LaBaS2 in R-3m | DFT (PBE) | volume: 29 Å³/atom
CuAgS in Cmcm | r2SCAN meta-GGA | density: 6.14 g/cm³ | energy above competing phases: 17 meV/atom | cohesive energy: 3.42 eV/atom; vs experiment: density = 6.26 g/cm³ (stromeyerite, calculated from X-ray cell)